Within r2SCAN+rVV10 shifted to the HSE06 gap, Cs3AgCd2Br8 (P-3m1) is found to have a refractive index in the long-wavelength limit of 1.81, an electronic dielectric constant of 3.28, a refractive index at 589 nm of 1.86, a long-wavelength birefringence of 0.046, a Δn(589 nm) of 0.044 and an Abbe's number of 22. InGaTiF6 (C2) was studied in r2SCAN+U shifted to the HSE06 gap, where its refractive index in the long-wavelength limit equals 1.79, its electronic dielectric constant equals 3.22, its refractive index at 589 nm equals 1.89, its long-wavelength birefringence equals 0.055, its Δn(589 nm) equals 0.086 and its Abbe's number equals 9.6. KTlH2Cl4 (I422) was studied in r2SCAN shifted to the HSE06 gap, where its refractive index in the long-wavelength limit equals 1.78, its electronic dielectric constant equals 3.17, its refractive index at 589 nm equals 1.82, its long-wavelength birefringence equals 0.093, its Δn(589 nm) equals 0.098 and its Abbe's number equals 30. Within r2SCAN+rVV10 shifted to the HSE06 gap, YInGa2Br6 (R3) is found to have a refractive index in the long-wavelength limit of 2.11, an electronic dielectric constant of 4.44, a refractive index at 589 nm of 2.22, a long-wavelength birefringence of 0.043, a Δn(589 nm) of 0.052 and an Abbe's number of 13. NaLi2PuCl8 (P-1) was studied in r2SCAN+rVV10 shifted to the HSE06 gap, where its refractive index in the long-wavelength limit equals 1.98, its electronic dielectric constant equals 3.94, its refractive index at 589 nm equals 1.82, its long-wavelength birefringence equals 0.149, its Δn(589 nm) equals 0.309 and its photon energy at which the direct absorption coefficient reaches 1 μm⁻¹ equals 1.45 eV. Within r2SCAN shifted to the HSE06 gap, K3NaBe2H8 (P-3m1) is found to have a refractive index in the long-wavelength limit of 1.62, an electronic dielectric constant of 2.62, a refractive index at 589 nm of 1.65, a long-wavelength birefringence of 0.011, a Δn(589 nm) of 0.012 and an Abbe's number of 31. Within r2SCAN shifted to the HSE06 gap, rhombohedral BaCN2 is found to have a refractive index in the long-wavelength limit of 1.83, an electronic dielectric constant of 3.34, a refractive index at 589 nm of 1.87, a long-wavelength birefringence of 0.302, a Δn(589 nm) of 0.334 and an Abbe's number of 25. Within r2SCAN shifted to the HSE06 gap, Ti2PdPtSn2 (Pm) is found to have a refractive index in the long-wavelength limit of 4.37, an electronic dielectric constant of 19.1, a refractive index at 589 nm of 6.54, a long-wavelength birefringence of 0.003, a Δn(589 nm) of 0.177 and a photon energy at which the direct absorption coefficient reaches 1 μm⁻¹ of 1.51 eV. Within r2SCAN+rVV10 shifted to the HSE06 gap, K2CdUS4 (P2/m) is found to have a refractive index in the long-wavelength limit of 2.16, an electronic dielectric constant of 4.66, a refractive index at 589 nm of 2.26, a long-wavelength birefringence of 0.191, a Δn(589 nm) of 0.276 and a photon energy at which the direct absorption coefficient reaches 1 μm⁻¹ of 2.86 eV. C14H12MnN6O6 (P2_1/c) was studied in r2SCAN+rVV10 shifted to the HSE06 gap, where its refractive index in the long-wavelength limit equals 1.81, its electronic dielectric constant equals 3.28, its refractive index at 589 nm equals 1.86, its long-wavelength birefringence equals 0.287, its Δn(589 nm) equals 0.317 and its Abbe's number equals 21. Within r2SCAN shifted to the HSE06 gap+SOC, BiIn2GaS6 (P2_1/m) is found to have a refractive index in the long-wavelength limit of 2.73, an electronic dielectric constant of 7.48, a refractive index at 589 nm of 3.03, a long-wavelength birefringence of 0.099, a Δn(589 nm) of 0.148 and a photon energy at which the direct absorption coefficient reaches 1 μm⁻¹ of 2.48 eV. Within r2SCAN+rVV10 shifted to the HSE06 gap, Rb2SiSe3 (C2/m) is found to have a refractive index in the long-wavelength limit of 2.02, an electronic dielectric constant of 4.07, a refractive index at 589 nm of 2.10, a long-wavelength birefringence of 0.113, a Δn(589 nm) of 0.136 and an Abbe's number of 17. Nb3TeBr4Cl3 (P3m1) was studied in r2SCAN+rVV10 shifted to the HSE06 gap, where its refractive index in the long-wavelength limit equals 2.59, its electronic dielectric constant equals 6.71, its refractive index at 589 nm equals 2.51, its long-wavelength birefringence equals 0.314, its Δn(589 nm) equals 0.280 and its photon energy at which the direct absorption coefficient reaches 1 μm⁻¹ equals 1.59 eV. Within r2SCAN shifted to the HSE06 gap, Mg3P2 (P-3m1) is found to have a refractive index in the long-wavelength limit of 2.85, an electronic dielectric constant of 8.10, a refractive index at 589 nm of 3.15, a long-wavelength birefringence of 0.104, a Δn(589 nm) of 0.185 and a photon energy at which the direct absorption coefficient reaches 1 μm⁻¹ of 2.99 eV. Within r2SCAN shifted to the HSE06 gap, Na2Li6PtO6 (R-3) is found to have a refractive index in the long-wavelength limit of 1.92, an electronic dielectric constant of 3.69, a refractive index at 589 nm of 1.98, a long-wavelength birefringence of 0.097, a Δn(589 nm) of 0.115 and an Abbe's number of 22. Within r2SCAN+U+rVV10 shifted to the HSE06 gap, Na2HgMnI6 (R3) is found to have a refractive index in the long-wavelength limit of 2.12, an electronic dielectric constant of 4.51, a refractive index at 589 nm of 2.27, a long-wavelength birefringence of 0.054, a Δn(589 nm) of 0.084 and a photon energy at which the direct absorption coefficient reaches 1 μm⁻¹ of 2.71 eV. Within r2SCAN shifted to the HSE06 gap, AgReO4 (Pmn21) is found to have a refractive index in the long-wavelength limit of 2.05, an electronic dielectric constant of 4.20, a refractive index at 589 nm of 2.12, a long-wavelength birefringence of 0.065, a Δn(589 nm) of 0.079 and an Abbe's number of 20. La3BiTe6 (Cmc2_1) was studied in r2SCAN+rVV10 shifted to the HSE06 gap, where its refractive index in the long-wavelength limit equals 3.19, its electronic dielectric constant equals 10.2, its refractive index at 589 nm equals 3.79, its long-wavelength birefringence equals 0.316, its Δn(589 nm) equals 0.502 and its photon energy at which the direct absorption coefficient reaches 1 μm⁻¹ equals 1.51 eV. Eu(SO4)(OH) (P2_1/c) was studied in r2SCAN shifted to the HSE06 gap, where its refractive index in the long-wavelength limit equals 1.80, its electronic dielectric constant equals 3.23, its refractive index at 589 nm equals 1.87, its long-wavelength birefringence equals 0.036, its Δn(589 nm) equals 0.048 and its Abbe's number equals 9.9. Within r2SCAN shifted to the HSE06 gap, Be2As2O7 (C2/c) is found to have a refractive index in the long-wavelength limit of 1.71, an electronic dielectric constant of 2.91, a refractive index at 589 nm of 1.72, a long-wavelength birefringence of 0.029, a Δn(589 nm) of 0.030 and an Abbe's number of 60. Within r2SCAN+rVV10 shifted to the HSE06 gap, AgHgSBr (Pmma) is found to have a refractive index in the long-wavelength limit of 2.32, an electronic dielectric constant of 5.38, a refractive index at 589 nm of 2.46, a long-wavelength birefringence of 0.106, a Δn(589 nm) of 0.125 and a photon energy at which the direct absorption coefficient reaches 1 μm⁻¹ of 2.71 eV. Ag3Rh(PO4)2 (C2/m) was studied in r2SCAN shifted to the HSE06 gap, where its refractive index in the long-wavelength limit equals 2.02, its electronic dielectric constant equals 4.07, its refractive index at 589 nm equals 2.08, its long-wavelength birefringence equals 0.039, its Δn(589 nm) equals 0.050 and its Abbe's number equals 22. RbThTe2Cl (P21/m) was studied in r2SCAN+rVV10 shifted to the HSE06 gap, where its refractive index in the long-wavelength limit equals 2.30, its electronic dielectric constant equals 5.27, its refractive index at 589 nm equals 2.55, its long-wavelength birefringence equals 0.357, its Δn(589 nm) equals 0.577 and its photon energy at which the direct absorption coefficient reaches 1 μm⁻¹ equals 2.50 eV. BaCoCl4 (I4_1/amd) was studied in r2SCAN+U+rVV10 shifted to the HSE06 gap, where its refractive index in the long-wavelength limit equals 1.66, its electronic dielectric constant equals 2.76, its refractive index at 589 nm equals 1.69, its long-wavelength birefringence equals 0.033, its Δn(589 nm) equals 0.035 and its Abbe's number equals 40.